Calculated properties

## Cu2Zn3Ga3 (R32)
PET-OMAD-S (machine-learned potential) results
remark: without LO-TO splitting
top zone-centre optical mode: 294 cm-1

## Ag4Co (Ibam)
EAM (force field) results
remark: without LO-TO splitting
top zone-centre optical mode: 291 cm-1

## Rh3Zn2As (P-3m1)
PET-OMAD-S (machine-learned potential) results
remark: without LO-TO splitting
top zone-centre optical mode: 231 cm-1

## BiAgF4 (No. 31)
DFT (PBEsol) results
remark: without LO-TO splitting
top zone-centre optical mode: 397 cm-1

## Co2RuTa (No. 123), +1.2% uniaxial strain along [100]
DFT (PBEsol) results
remark: without LO-TO splitting
top zone-centre optical mode: 241 cm-1

## Zn2SnCdO4 (No. 44)
SevenNet-0+D3(BJ) (machine-learned potential) results
remark: without LO-TO splitting
top zone-centre optical mode: 525 cm-1

## CuAg4Br5 (No. 160)
PET-MAD-S 1.6 (machine-learned potential) results
remark: without LO-TO splitting
top zone-centre optical mode: 173 cm-1

## C4H10Se (P21), at 3 GPa
rVV10 results
remark: without LO-TO splitting
top zone-centre optical mode: 3079 cm-1

## anatase-type ZrO2
DFT (PBEsol) results
remark: without LO-TO splitting
top zone-centre optical mode: 616 cm-1
measured: ZrO2 (monoclinic, P21/c): highest zone-centre phonon 757 cm⁻¹ (highest Raman-active mode, Raman spectroscopy)

## PbCdMg2SeTe3 (No. 6)
MACE-MPA-0 (machine-learned potential) results
remark: without LO-TO splitting
top zone-centre optical mode: 233 cm-1

## C16H15 (No. 2)
rVV10 results
remark: without LO-TO splitting
top zone-centre optical mode: 3091 cm-1

## Pt6IrFe (No. 139)
PET-OMat-S (machine-learned potential) results
remark: without LO-TO splitting
top zone-centre optical mode: 209 cm-1

## MgPbSSe (P-6m2)
DFT (PBEsol) results
remark: without LO-TO splitting
top zone-centre optical mode: 347 cm-1

## MnPtCo2 (No. 47)
DFT-LDA results
remark: not the ground state; doubtful; without LO-TO splitting
top zone-centre optical mode: 295 cm-1

## MnPd2Co (I4/mmm)
DFT (PBEsol) results
remark: without LO-TO splitting
top zone-centre optical mode: 247 cm-1

## K2CaI4 (No. 12)
DFT (PBEsol) results
remark: without LO-TO splitting
top zone-centre optical mode: 182 cm-1

## AuAgK2Se2 (No. 187)
HSE06 hybrid DFT results
remark: without LO-TO splitting
top zone-centre optical mode: 159 cm-1

## Sr2TeI2 (P-3m1)
rev-vdW-DF2 results
remark: without LO-TO splitting
top zone-centre optical mode: 151 cm-1

## In7As3Bi4 (No. 160)
PET-OMAD-S (machine-learned potential) results
remark: without LO-TO splitting
top zone-centre optical mode: 206 cm-1

## ordered ZrS1.5Se0.5 (No. 6)
rev-vdW-DF2 results
remark: without LO-TO splitting
top zone-centre optical mode: 316 cm-1

## cooperite (PtS), +1.5% biaxial strain in the (001) plane, other dimensions held
WC results
remark: without LO-TO splitting
top zone-centre optical mode: 455 cm-1

## Co3Cr (No. 47)
MEAM (force field) results
remark: without LO-TO splitting
top zone-centre optical mode: 242 cm-1

## Co2Cu3Ti5 (No. 156)
PET-OMat-S (machine-learned potential) results
remark: without LO-TO splitting
top zone-centre optical mode: 243 cm-1

## Ti3MoAl2 (P-3m1)
EAM (force field) results
remark: without LO-TO splitting
top zone-centre optical mode: 272 cm-1

## Li2HCl (No. 166)
WC results
remark: without LO-TO splitting
top zone-centre optical mode: 750 cm-1

## Na2UO4 (Pbam), +3% shear strain between [010] and [100]
r2SCAN meta-GGA results
remark: without LO-TO splitting
top zone-centre optical mode: 761 cm-1

## CoFe2Ni3 (No. 8)
MACE-MPA-0 (machine-learned potential) results
remark: without LO-TO splitting
top zone-centre optical mode: 239 cm-1

## In2Ir (No. 225)
BEEF-vdW results
remark: without LO-TO splitting
top zone-centre optical mode: 140 cm-1

## Pb3SnSSe3 (No. 107)
MACE-MPA-0 (machine-learned potential) results
remark: without LO-TO splitting
top zone-centre optical mode: 186 cm-1

## V4ZnC2As (P-6m2)
DFT (PBEsol) results
remark: without LO-TO splitting
top zone-centre optical mode: 701 cm-1

## TaCo4Al5 (P4/mmm)
HISS results
remark: without LO-TO splitting
top zone-centre optical mode: 465 cm-1

## MnScF5 (No. 15)
DFT (PBEsol) results
remark: without LO-TO splitting
top zone-centre optical mode: 582 cm-1